DFT results

With MACE-MPA-0 (machine-learned potential), we obtain for GdSc2ZnN (space group P4/mmm) (at 2.5 GPa) a V/N of 18.2 Å^3/atom.